Calculated properties

Task: estimate the r2SCAN+rVV10 result for the etch step (*N)2(*NH)SiF + H2O(g) → (*N)2SiF(OH)···*NH2 (H2O adding across the Si-N back bond (to *NH); biaxially strained by -2%) on β-Si3N4(0001) with 6.0 NH2 and 6.0 NH per nm² (1.44 nm² cell).
Answer: Si-O distance at the transition state (a bond that the reaction forms) 1.90 Å, N-H distance at the transition state (a bond that the reaction forms) 1.32 Å, oxygen–hydrogen separation in the transition state for the bond that breaks 1.15 Å and TS imaginary frequency (lower bound) 956 cm⁻¹

Task: estimate the optB88-vdW on rev-vdW-DF2 geometries result for an ordered monolayer of the phosphonic acid C8H19O3P (R-PO(OH)2 → RPO3* + H2, R = octyl) on bare Co(0001) (3.81 molecules per nm², 1 per cell) (remark: not checked against measurements; uncertain by about 0.2 μB).
Answer: ΔM_spin of the FM slab upon adsorption 0.1 μB per molecule

Q: What does harmonic transition-state theory on rev-vdW-DF2 give for the SiBr₃I(a) → SiBr₂I(a) + Br(a) step on the C49-TiSi₂(021) slab terminated by Si (bulk cell with a < c < b) (remark: this method missed its lab check on barriers)?
A: The lg(k_fwd/s⁻¹) at 200 °C is 10.1, the lg(k_fwd/s⁻¹) at 300 °C is 10.5, the lg(k_fwd/s⁻¹) at 400 °C is 10.8 and the log10 of the reactive sticking probability at 300 °C is -1.2.

Q: What does CCSD(T)//PBE0-D3(BJ) give for the gas-phase reaction Zn(iPr)2 + NH3 → Zn(iPr)(NH2) + C3H8 (remark: not checked against measurements; the barrier from the reactants' complex may be much higher)?
A: The single-step enthalpy barrier at 298 K from separated reactants is 105.7 kJ mol⁻¹.

Task: estimate the r2SCAN+rVV10//PBE0-D3(BJ) result for the gas-phase reaction CH3CHCCCH2 → CH3CCCCH + H2 (remark: the same calculation in ωB97M-V missed its lab check on main-group barriers).
Answer: activation enthalpy at 298 K (one step) 321.5 kJ mol⁻¹

Task: estimate the HISS result for the H2O/2OH defect from one additional water molecule in amorphous In-Ga-Zn-O (cation composition 3:1:1) (at a site beside a void where it rests at charge 0 as two hydroxyls, with O bonded to In at 2.18 Å, In at 2.25 Å, In at 2.27 Å, and O bonded to In at 2.20 Å, In at 2.21 Å, Fermi level at the conduction band minimum, against water vapour) (remark: a learned potential made the glass; not checked against measurements, and a related check on crystals missed; without dispersion; one site in one model).
Answer: energy of formation for charge state 0 -1.45 eV

Q: What does ωB97M-V//ωB97X-D3(BJ) give for the gas-phase ion-pair formation e⁻ + PCl2(NEtMe) → PCl2⁻ + NEtMe⁺ (rearranged) + e⁻ (remark: not checked against measurements)?
A: The thermodynamic energy threshold E_thr at 0 K is 6.68 eV.

Q: What does DFT (PBEsol) give for the band of the Si-H stretch of SiH3 bonded to Si (mixed with the symmetric Si-H stretch of SiH2 bonded to Ge and Si; 3 modes per cell) at the reacting site after the step Si2H6(g) → Si2H5* + H* (at neighbouring atoms of two dimers in one row (bare Si and bare Ge)) on clean, 2×1-reconstructed (001) face of silicon (simulation cell of 2.4 nm²) (remark: the product may have lower forms)?
A: The harmonic band position averaged over modes with intensities as weights is 2084 cm⁻¹.

Task: estimate the optB86b-vdW on r2SCAN geometries result for a neutral molybdenum-site vacancy (VMo) in molybdenum carbide MoC in P6̄m2, No. 187 (remark: not checked against measurements).
Answer: E_form vs. elemental bulk Mo 6.09 eV

Q: What does DD-PBE0 on HSE06 geometries give for the copper interstitial (Cuᵢ) in corundum (Al₂O₃) (charge 0, spin 1/2, about C1 symmetry, nucleus: Al with 5 O at 1.79 to 2.21 Å and 1 Cu at 2.12 Å, with the most spin) (remark: this charge is never the stable one; the isotropic part lacks core polarization)?
A: The isotropic ²⁷Al HFCC is 1244 MHz and the ²⁷Al dipolar hyperfine coupling b (A_∥ = a_iso + 2b) is 32.4 MHz.

Task: estimate the B2GP-PLYP-D3(BJ)//ωB97X-D3(BJ) result for neutral loss of H₂O on electron ionization of gaseous BCl₃(OH₂) (products: BCl₃⁺ + H₂O + 2 e⁻) (remark: not checked against measurements).
Answer: thermodynamic energy threshold E_thr at 0 K 11.57 eV

Q: What does BEEF-vdW on rescaled rev-vdW-DF2 geometries give for N in place of one Ru atom 2.1 Å below the Ru(0001) surface (N relaxes off the site) (remark: the same calculation in rev-vdW-DF2 missed its lab check on pure metals)?
A: The substitution energy of N for Ru (N referenced to gas-phase NH₃ minus 3/2 H₂, Ru to solid Ru) is 3.68 eV and the impurity segregation energy, E(this site) − E(same site type 4.2 Å deep) is -0.52 eV.

Q: What does ωB97M(2)//PBE0-D3(BJ) give for the gas-phase reaction MoOCl → MoO + Cl?
A: The Δ_rH(298 K) is 470.3 kJ mol⁻¹.

Q: What does r2SCAN meta-GGA give for cadmium incorporated on the yttrium sublattice (CdY) in cubic Y₂O₃ in Ia3̄, No. 206 (Wyckoff 8a site, 6-fold coordinated by O, mean neighbour distance 2.28 Å) (remark: this charge state isn't settled)?
A: The QTAIM charge of the Cd atom with the defect in the +1 charge state is 1.40 e, the QTAIM charge of the Cd atom with the defect in the -1 charge state is 1.28 e and the QTAIM charge of the Cd atom with the defect in the -3 charge state is 0.11 e.

Task: estimate the HSE06 on r2SCAN geometries result for an In atom (neighbours O at 2.01, 2.05, 2.08, 2.30 and 2.34 Å; nearest metal Ga at 3.14 Å; 4.95 Å from the defect) at an O vacancy holding two H (charge +1; as two H on metals; the missing O was bonded to 1 Ga and 2 Zn; nearest metals Zn at 1.7 Å, Zn at 2.6 Å, Ga at 3.5 Å, Zn at 3.5 Å and Zn at 3.5 Å) in amorphous InGaZnO₄ (a-InGaZnO₄) (remark: a learned potential made the glass; this form is never the stable one in HSE06).
Answer: s contribution to the local spin moment in the PAW sphere 0.000 electrons, n_p↑ − n_p↓ within the atomic PAW sphere 0.000 electrons and atomic d spin population ρ_d within the PAW radius 0.000 electrons

Q: What does r2SCAN meta-GGA give for a Ga atom (neighbours O at 1.81, 1.83 and 1.84 Å; nearest metal Ga at 2.88 Å; 1.81 Å from the defect) at an O vacancy (charge +1; the missing O was bonded to 2 Ga and 1 Zn; nearest metals Ga at 1.4 Å, Ga at 1.8 Å, Zn at 2.6 Å, Ga at 3.5 Å and Zn at 3.6 Å) in amorphous Ga-Zn oxide (Ga:Zn = 2:1) (remark: not checked against measurements; a learned potential made the glass; this method's Ga and In couplings were 30 to 70% too small in two measured radicals; the isotropic part lacks core polarization; this form is never the stable one in HSE06)?
A: The Ga-69 isotropic HFCC is 895 MHz, the ⁶⁹Ga hyperfine tensor principal component with the smallest absolute value is 841 MHz, the principal value of A(⁶⁹Ga) with the second-largest magnitude is 843 MHz and the largest-magnitude ⁶⁹Ga A-tensor principal component is 1002 MHz.

Task: estimate the ωB97M-V//ωB97X-D3(BJ) result for the gas-phase dissociative ionization e⁻ + GaMe2(NCO) → GaMe(NCO)⁺ + CH3 + 2 e⁻ (remark: not checked against measurements).
Answer: thermodynamic energy threshold E_thr at 0 K 10.12 eV

Q: What does rev-vdW-DF2 give for the reaction AlI2* → AlI* + I* on Cu(111) (remark: this method puts whole depositions too far uphill)?
A: The ΔE_r (each adsorbed species calculated separately) is -0.12 eV.

Q: What does HSE06 + transition-state theory with a kT/h prefactor give for a regular Si-O bond near the interface of Al2O3 on Si(001) (0.0 Å into the Si from interface 1, the upper (001) face of Si against Al2O3, total charge 0, reaction: Si-O + H2 → Si-H + H-O) (remark: one path at one site in one model; not checked against measurements)?
A: The log10(k_f/s⁻¹) with zero-point energy correction at 125 °C is -17.8, the log10(k_f/s⁻¹) with zero-point energy correction at 400 °C is -5.0, the log10 of the ZPE-corrected reverse rate constant in s⁻¹ at 125 °C is 6.2 and the log10 of the ZPE-corrected reverse rate constant in s⁻¹ at 400 °C is 9.2.

Task: estimate the r2SCAN+rVV10 result for AsH₃(ads) on bare monoclinic-phase HfO₂(1̄11) (undissociated, 0.76 molecules/nm²).
Answer: shortest adsorbate–surface As–Hf distance 2.97 Å and largest As-H bond length change, adsorbed minus free molecule -0.014 Å

Q: What does ωB97M-V//ωB97X-D3(BJ) give for the gas-phase dissociation Hf(OMe)4(AsH3)⁺ (rearranged) → Hf(OMe)4⁺ + AsH3 (remark: not checked against measurements)?
A: The 0 K dissociation energy is 1.91 eV.

Q: What does PBE0-D3(BJ)//ωB97X-D3(BJ) give for the gas-phase DI channel e⁻ + MnOBr₂ → 2e⁻ + MnBr₂⁺ + O (remark: not checked against measurements)?
A: The thermodynamic energy threshold E_thr at 0 K is 12.43 eV.

Q: What does r2SCAN meta-GGA give for an O atom (bonded to 2 In and 2 Ga; 3.58 Å from the defect) at an O vacancy (charge 0; the missing O was bonded to 3 In and 1 Ga; nearest metals Ga at 1.7 Å, In at 2.0 Å, In at 2.5 Å, In at 2.7 Å and In at 3.2 Å) in amorphous In-Ga oxide (In:Ga = 1:1) (remark: not checked against measurements; a learned potential made the glass; it may ionize in a larger cell; with the core hole its sign may differ)?
A: The O 1s BE shift (initial state only) vs. mean O BE of the defect-free film is -0.26 eV and the initial-state chemical shift of the O 1s XPS binding energy from the same atom's defect-free value is -0.09 eV.

Q: What does r2SCAN meta-GGA give for nickel incorporated on the gallium sublattice (NiGa) in wurtzite GaN (charge q = 0, 2S = 3)?
A: The Ni–N interatomic distance (4 closest N neighbours) is 1.95 Å and the stretching force constant between nickel and each of its 4 nearest nitrogen atoms is 6.4 eV/Å².